First-principles data

| crystal | space group | case | theory | remark | substitutional energy [eV] |
|---|---|---|---|---|---|
| ZrHf3CN2 | R3m | Cl substituting for N (Cl_{N}) (next to 6 Hf), sublattice concentration 1/8 | optB88-vdW | doubtful: it includes the strain energy of another functional's geometry | 3.76 |
| Rb3FeO3 | C2/m | In substituting for Fe, 1 in 4 | r²SCAN | - | 0.48 |
| VTa5CN5 | P3m1 | Sn substituting for vanadium (Sn_{V}), sublattice concentration 1/4 | GGA-PBEsol | - | 5.31 |
| HgLiCsTe2 | I-4m2 | Mn substituting for Li (Mn_{Li}), sublattice concentration 1/5 | PET-OMat-S (machine-learned potential) | - | 1.89 |
| PtSnHfS6 | P3m1 | Pb substituting for Sn (Pb_{Sn}), sublattice concentration 1/4 | r2SCAN+D3(BJ) | - | 1.44 |
| Sr2RuPt3Ge4 | P-4m2 | Ni substituting for Pt (4-fold site), 1 in 9 | PET-OMat-S (machine-learned potential) | - | 0.94 |
| Nb6Mg3O11 | P-3m1 | Ba substituting for Mg (Ba_{Mg}) (6-fold site), sublattice concentration 1/6 | vdW-DF-cx | doubtful: it includes the strain energy of another functional's geometry | 2.42 |
| delafossite CuYO2 | R-3m | Au substituting for Cu (Au_{Cu}), sublattice concentration 1/7 | WC | doubtful: it includes the strain energy of another functional's geometry | 0.62 |
| tricopper silicide | C2/m | Zn substituting for Si (Zn_{Si}), sublattice concentration 1/8 | GGA-PBEsol | - | -0.12 |
| Mg3Cd2Zn3Se8 | Pm | Ga substituting for Zn (site 2 of 3), 1 in 6 | r²SCAN | - | 1.32 |
| Ir2Fe | P-3m1 | Co substituting for Fe (Co_{Fe}), sublattice concentration 1/9 | MACE-MPA-0 (machine-learned potential) | - | 0.08 |
| Al3GaIn4P8 | Cm | Sn substituting for Al (Sn_{Al}) (site 2 of 2), sublattice concentration 1/6 | BLYP | doubtful: it includes the strain energy of another functional's geometry | 2.60 |
| MgCdZn2O4 | I-4 | As substituting for O, 1 in 16 | SevenNet-l3i5 (machine-learned potential) | - | 4.63 |
| Zn7BeTe8 | Amm2 | Ga substituting for Zn (Ga_{Zn}) (site 2 of 4), sublattice concentration 1/14 | GGA-PBEsol | - | 0.99 |
| Sr2Pt3AgGe4 | C222 | Al substituting for Ge (site 3 of 3), 1 in 12 | r²SCAN | - | -0.24 |
| NbRh | P2/m | Pt substituting for Rh (site 2 of 2), 1 in 12 | r2SCAN+SOC | - | -0.60 |